DFT results

crystal & space group & case & theory & remark & ΔE$_B$(Ca 2p) relative to Ca_Ga (q = -1) [eV] & initial-state Ca 2p binding-energy shift with respect to the Ca_Ga defect with charge -1 [eV] & final-state component of the Ca 2p CLS (vs. Ca_Ga with q = -1) [eV] \\
\hline
beta-Ga$_2$O$_3$ & C2/m, no. 12 & complex of a Ge-on-Ga substitution and a Ca-on-Ga substitution (Ge$_{Ga}$–Ca$_{Ga}$), charge 0, on the Ga site with 6 O at 1.94 to 2.07 Å and the Ga site with 4 O at 1.84 to 1.87 Å, atom: Ca with 6 O at 2.20 to 2.31 Å, part of the defect & r2SCAN ΔSCF & such values missed their lab check, which had only other elements & 0.48 & 0.47 & 0.01 \\
wurtzite GaN & P63mc & Ca on Ga's site next to F on N's site, charge -1, atom: Ca with 1 F at 2.14 Å and 3 N at 2.21 to 2.26 Å, part of the defect & r2SCAN ΔSCF & such values missed their lab check, which had only other elements & 0.37 & 0.49 & -0.12 \\